First-principles data

Al2ZnB6 (space group #191), (0001) face by r2SCAN+rVV10 → γ_surf 1.32 J m⁻²
TaNiGa (space group Cmcm) by DFT (r2SCAN) → density ρ 12.46 g cm⁻³, energy above the convex hull of competing phases 9 meV/atom, density of states at the Fermi energy 0.65 per eV per atom